{"compound": "NiPdCoFe", "space_group": "Pmmm", "system": "+1.5% (100) biaxial strain", "method": "GGA-PBEsol", "remark": "doubtful", "⟨vF⟩ [10⁵ m/s]": 3.626}
{"compound": "cubic perovskite TaLiO3", "experiment": "TaLiO3 (R3c): density 7.456 g/cm³ (single crystal, congruent composition)", "method": "GGA-PBE", "theoretical density [g cm⁻³]": 6.302, "avg. NN distance rNN [Å]": 2.145, "a-axis lattice constant [Å]": 3.961, "average nearest-neighbor distance at the 12-coordinate Li site [Å]": 2.801}